rutile-type BeF2 in P42/mnm by PET-MAD-S 1.6 (machine-learned potential) -> E_form -3.3 eV/atom [observed: BeF2 (phase not stated): formation enthalpy = -1051.9 kJ/mol, or -3.6341 eV/atom (298 K)]
AgAsBr4 in C2/m by vdW-DF-cx -> E_form -0.7 eV/atom
SnMoSe4 in P-6m2 by PBE+D3(BJ) -> E_form -0.3 eV/atom
In4Cl3Br in P4/mmm by DFT-PBEsol -> E_form -0.7 eV/atom